Computed values

r²SCAN predicts that InAl2YN4 in P2/m, no. 10 (remark: doubtful: the result may have an error that comes from the set-up or the analysis) has an effective mass of electrons of 0.25 m_0.

PBEsol+D3(BJ) predicts that Ga2InP2As in Imm2, no. 44 has an effective mass of electrons of 0.06 m_0.